Calculated properties

| formula | space group | case | experiment | method | remark | result |
|---|---|---|---|---|---|---|
| NbP | I41md | -0.8% biaxial strain in the (100) plane | unstrained NbP (tetragonal, I41md): density 6.5 g/cm³ (298 K); unstrained NbP (β, NbAs type, I41md): a = 3.334, c = 11.378 Å | DFT-PBEsol | - | unit cell dimension c 11.20 Å; volumetric mass density 6.678 g/cm^3; average nearest-neighbor distance 2.510 Å; minimum distance from Nb to its nearest neighbors 2.506 Å; largest Nb–ligand distance in the first coordination shell 2.519 Å; relative change in the (100) interplanar spacing 0.692 % |
| Pd5IrGeSi2 | Amm2 | +1.5% biaxial strain in the (010) plane | - | DFT (r2SCAN) | - | largest Si–ligand distance in the first coordination shell 3.038 Å; relative change in the (010) interplanar spacing -1.707 % |
| ordered Hf0.5Zr0.5GeO4 | I-4m2, #119 | - | - | RPBE+U | - | conduction-band effective mass 0.49 m_0 |
| NaLiZnO2 | I4mm | at 7.5 GPa | - | DFT-PBEsol | - | calculated bandgap energy 1.97 eV |
| TiCo2Al | P4/mmm, #123 | - | TiCo2Al (L2_1, Fm-3m): saturation moment per atom 0.175 μB | DFT-PBE | - | magnetic moment per atom 0.25 μB per atom |
| Cs2TeSe2 | Cmc2_1, #36 | -0.8% [010] uniaxial strain | - | DFT-PBE | - | conduction-band effective mass 0.52 m_0 |
| TiMn4Fe3O12 | Im-3, #204 | - | - | PBE+U | - | maximum local spin moment 3.710 μB |
| ordered GeS0.5Se0.5 | R-3m, #166 | - | - | DFT-PBE | without LO-TO splitting | highest Γ-point phonon frequency 193 cm⁻¹ |